DFT results

compound  symmetry  system  functional  result
Nb2W3Mo2  R-3m  (10-17) surface  r2SCAN  specific surface energy 3.1 J m⁻²
Au2InGa  P21/m  -  r2SCAN  incompressibility 75 GPa
monoclinic MgP2O6  C2/c, #15  -  HSE06  volume 11 Å³/atom
orthorhombic ZnIn2GeN4  Pmn21, #31  (010) slab  r2SCAN  specific surface energy 1.6 J m⁻²
tetragonal LiBSe2  I-42d, #122  -  r2SCAN  magnetic moment 0.0 Bohr magnetons per atom
hexagonal Zr4AlSnC2  P-6m2, #187  (10-10) slab  r2SCAN  specific surface energy 1.7 J m⁻²
orthorhombic LiBaN  Pnma, #62  -  r2SCAN  minimum anti-site pair energy 1.42 eV
monoclinic La3AgSn3  C2/m, #12  neutral V_Sn defect, Sn-rich  PBEsol  formation energy E_f 2.3 eV